{"compound": "monoclinic O2Zr", "space_group": "P21/c", "system": "pair made of a Ti-for-Zr substitution and F in an interstitial position, charge -2, spin 1/2, about C1 symmetry", "method": "r²SCAN on HSE06 geometries", "summed spin population Σρ(F) [electrons]": 0.00, "summed spin population Σρ(O) [electrons]": 0.08, "summed spin population Σρ(Ti) [electrons]": 0.87, "summed spin population Σρ(Zr) [electrons]": 0.05}
{"compound": "AlN(10-10), with one NH2 on each top Al and one H on each top N", "system": "reaction N-AlMeCl* + NH2 → N-AlMe(NH2)* + Cl (ligand's substitution by a radical; following N-H* + AlMe2Cl → N-AlMeCl* + CH4; the grafted Al is bonded to one N and one NH2 of the surface), 0.93 nm² cell", "method": "RPBE//r²SCAN+rVV10", "remark": "not checked against measurements", "ΔE‡ relative to the adsorbed reactants [eV]": 0.74, "transition-state energy relative to the separated reactants [eV]": 0.73, "ΔE‡_rev (adsorbed products → TS) [eV]": 0.92, "overall energy barrier including desorption (largest rise from any state to a subsequent one) [eV]": 0.97}